Simulation summary

rhombohedral ordered HgTe0.8Se0.2 (R3m, rhombohedral); HSE06+D3; formation energy: -0.20 eV/atom